Simulation summary

Crystal	Space group	Theory	Nearest neighbours (Se–Se) [Å]	Nearest neighbours (Sn–Se) [Å]	Nearest neighbours (Tl–Se) [Å]
TlSnSe3	P-1	r²SCAN+rVV10	2.38	2.55	3.26